First-principles data

In-Ga-Zn oxide (amorphous, 5:1:6 metal atomic ratio), Zn atom (bonded to 4 O; 2.55 Å from the defect) at interstitial H (charge +1; as a hydroxyl; nearest metals Zn at 2.4 Å, Zn at 2.6 Å, In at 2.7 Å, In at 2.9 Å and Zn at 3.0 Å) / r²SCAN (remark: such values missed their lab check; a learned potential made the glass) / QCC C_Q for Zn-67 -24.5 MHz / quadrupolar asymmetry parameter η_Q 0.70
In-Ga-Zn oxide (amorphous, 10:1:1 metal atomic ratio), O atom (neighbours In at 2.09 Å (which has 5 O), In at 2.13 Å (4 O), Zn at 2.17 Å (4 O), In at 2.39 Å (5 O); 1.39 Å from the defect) at an O vacancy (charge +2; the missing O was bonded to 4 In; nearest metals In at 2.1 Å, In at 2.4 Å, In at 2.6 Å, In at 2.6 Å and Zn at 3.4 Å) / r²SCAN with a full core hole (remark: such values missed their lab check; a learned potential made the glass) / defect-induced shift of the same atom's O K-edge onset -0.04 eV / O K-edge NEXAFS centroid shift referenced to the same atom without the defect -0.87 eV
p(2×2) asymmetric-dimer reconstruction of clean Si(100), surface Si atom (bonded to 3 Si, and to As of the adsorbate; 0.2 Å below the adsorbate-free surface's top heavy atom) beside reacted AsH3 (split into AsH2 (on Si) and H (on Si)), coverage 0.85 per nm² / r²SCAN ΔSCF on r²SCAN+rVV10 geometries (remark: its lab check passed, but had no case like this; other products may be lower) / Si 2p3/2 binding energy (referenced to the vacuum level of the adsorbate-free surface, calibrated to one measured line) 104.19 eV / XPS chemical shift of Si 2p3/2 from the substrate component -0.05 eV / initial-state component of the Si 2p3/2 binding energy shift with respect to the substrate line -0.07 eV / final-state term of ΔE_B(Si 2p3/2) relative to the substrate peak 0.02 eV
α-cristobalite SiO2(101) with 4.9 Q³ silanols/nm², surface O atom (bonded to H and Si, and to Hf of the adsorbate; donating an H bond to O; 0.1 Å below the adsorbate-free surface's top heavy atom) beside the adsorbed product of the step O-H* + HfBr4 → O-HfBr3* + HBr, coverage 0.61 per nm² / r²SCAN on r²SCAN+rVV10 geometries (remark: the product may have lower forms) / ground-state Bader charge of O -1.49 e / atoms-in-molecules (AIM) charge on O with the core vacancy present and its charge counted -1.06 e